First-principles data

| formula | case | functional | remark | (1+/0) charge transition level below the CBM [eV] | (0/1-) charge transition level below the CBM [eV] | (1+/0) charge transition level above the VBM [eV] | (0/1-) charge transition level above the VBM [eV] |
|---|---|---|---|---|---|---|---|
| N_O in low-density a-InGaZnO4 (5.53 g/cm³) | O site, defect-free cell: d(O–Zn) = 2.07, 2.17 Å, d(O–In) = 2.09, 2.15 Å | HISS | a learned potential made the glass; not checked against measurements, and a related check on crystals missed; a single hole may be bound too weakly; one site in one model | 1.85 | 0.73 | 1.45 | 2.57 |